conversion of adsorbed HCOOH to adsorbed HCOO plus adsorbed hydrogen on Ru(0001) covered beforehand by 0.6 p-cymene per nm², 1.59 nm² cell, cymene: p-cymene by r²SCAN+rVV10//rev-vdW-DF2 (remark: the same calculation in rev-vdW-DF2 missed its lab check on clean surfaces' barriers) -> ETS − EIS, with the adsorbed reactant as initial state 0.26 eV, Ea,rev (from separately adsorbed products) 1.49 eV
a (001) superlattice of perovskite BaTiO3 and BaSnO3, 2 and 2 cation planes in turn, stress-free, space group Amm2, pseudocubic axes a ≤ b, single domain at 0 K and fixed strain by r²SCAN+rVV10 with PBEsol's Born charges and ε∞ (remark: this method missed its lab check) -> finite-field dielectric constant along the stacking direction between ±1 MV/cm 28.3, ΔP⊥ at an out-of-plane field of 1 MV/cm 2.42 μC/cm2, stored energy density U at 1 MV/cm along the stacking direction 1.21 J/cm³
C_i near SiO2 on polar-face 4H-SiC (model 3), 0.6 Å into the amorphous SiO2 from interface 2, the C face, (000-1), of 4H-SiC against SiO2, bonded to 1 C + 1 O at charge +2, bonded to 1 C + 1 H + 1 O + 1 Si at charge -2, Fermi level at the VBM of 4H-SiC, against graphite by HISS (remark: one site in one model; includes a wider rearrangement of the stack; a charge may be bound only by the small cell; not checked against measurements) -> formation energy for a defect charge of -1 6.09 eV
Si-H bond cleavage in SiH(SiH3)2-H (Si cluster model) by aqueous HF, associative pathway, 4 additional explicit waters, etchant concentration 1 mol/L by ωB97M-V/SMD//B3LYP-D4 (remark: this method missed its lab check; no saddle was found, so a constrained structure stands in for it) -> Gibbs energy of activation Δ‡G for TS1 measured from the isolated reactants (formation of the Si-F bond, 25 °C) 76.6 kJ/mol